DFT results

DFT-r2SCAN gives MgHfF6 in Fm-3m, cubic a shear modulus of 41 GPa and a Young's modulus of 105 GPa.